First-principles data

Calculations on a 2D sheet of NbAuS3 (space group P21/m, no. 11) (N = 2 layers) with TASK yield a CBM depth below vacuum of 5.3 eV.
Calculations on a scheelite scandium orthovanadate(001) slab (film 13.2 angstroms in thickness) with r2SCAN+D3(BJ) yield a CBM depth below vacuum of 5.3 eV.
With HSE06, we obtain for a CdPb4Te5(100) slab (space group C2/m, no. 12) (film 11.6 angstroms in thickness) a CBM depth below vacuum of 3.9 eV.
With AM05, we obtain for a BaNa2SiSe4(100) slab (space group I-42m, no. 121) (film 7.4 angstroms in thickness) a CBM depth below vacuum of 2.9 eV.
Calculations on a B3P2As(11-20) slab (space group P3m1, no. 156) (film 9.8 angstroms in thickness) with SCAN+rVV10 yield a CBM depth below vacuum of 5.0 eV.
Calculations on an Al4P2AsSb(11-20) slab (space group P3m1, no. 156) (film 10.0 angstroms in thickness) with r²SCAN yield a CBM depth below vacuum of 3.8 eV.
Calculations on the (110) surface of CdHg2Se2Te (space group Cmc21) (6.6 Å film) with r2SCAN+D3(BJ)-ATM yield a CBM depth below vacuum of 4.1 eV.
Calculations on a BiF2Cl(001) slab (space group Cmcm, no. 63) (film 3.6 angstroms in thickness) with vdW-DF3-opt1 yield a CBM depth below vacuum of 5.2 eV.
Calculations on a sheet of SnPtS2Se2 (space group Cm) (1 layer) with HISS (remark: doubtful) yield a CBM depth below vacuum of 4.3 eV.
Calculations on a Hg2SeTe(100) slab (space group Pmn21, no. 31) (film 4.5 angstroms in thickness) with HSE12 yield a CBM depth below vacuum of 3.6 eV.
Calculations on a HgAg2SI2(100) slab (space group Cmc21, no. 36) (film 13.6 angstroms in thickness) with HSE06 yield a CBM depth below vacuum of 4.1 eV.
Calculations on the (11-20) surface of BaSnO3 (space group R-3) (11.4 Å film) with rMS-RPBEl yield a CBM depth below vacuum of 2.4 eV. In experiments on BaSnO3 (Pm-3m), the electron affinity is 3.91 eV.